Simulation summary

Crystal, Functional, net magnetic moment μ [Bohr magnetons per atom]
anti-Th3P4-type Y4Sb3, r2SCAN+rVV10, 0.4